First-principles data

* gaseous Al(SH), name: (sulfanyl)aluminium: ωB97X-D3(BJ) Hirshfeld charge on Al 0.21 e, SH group Hirshfeld charge -0.22 e
* gaseous AlMe2(OiPr)⁺, doublet, cation of: isopropoxodimethylaluminium (DMAI): ωB97X-D3(BJ) Hirshfeld charge on Al 0.76 e, least positive methyl ligand charge (Hirshfeld) 0.03 e, most positive methyl ligand charge (Hirshfeld) 0.28 e, Hirshfeld partial charge of the isopropoxo ligand -0.07 e, Hirshfeld atomic spin population of aluminum 0.10, lowest methyl ligand spin population (Hirshfeld) 0.15
* gaseous Al(acac)3⁺, doublet, cation of: tris(acetylacetonato)aluminium: ωB97X-D3(BJ) Hirshfeld charge on Al 0.47 e, least positive Hirshfeld charge on one acetylacetonato ligand -0.04 e, most positive Hirshfeld charge on one acetylacetonato ligand 0.61 e, Hirshfeld atomic spin population of aluminum 0.01, lowest Hirshfeld spin population on one acetylacetonato ligand 0.00, highest Hirshfeld spin population on one acetylacetonato ligand 0.98
* gaseous AlCl(OSiMe3)⁻, singlet, anion of: chloro(trimethylsiloxo)aluminium: ωB97X-D3(BJ) Hirshfeld charge on Al -0.08 e, Hirshfeld charge on Cl -0.41 e, Hirshfeld charge on the trimethylsiloxo ligand -0.51 e